[PBEsol] HfSn2O6 [P-31m, trigonal], +1.2% [0001] uniaxial strain: V/N = 12.2 A^3/atom
[r2SCAN] NaBa4CuC2O10 [I-42m]: V/N = 14.5 A^3/atom